First-principles data

Task: estimate the r2SCAN+SOC result for La<sub>3</sub>BSe<sub>6</sub> (#36).
Answer: valence spin splitting 5 meV, valence spin splitting coefficient α 0.11 eV Å and conduction spin splitting 0.00 meV

Task: estimate the DFT (r2SCAN) result for Rh<sub>6</sub>TiGe (#123).
Answer: mean Bader basin volume (Ti) 8.8 Å³, mean Bader basin volume (Rh) 15.0 Å³ and mean Bader basin volume (Ge) 12.2 Å³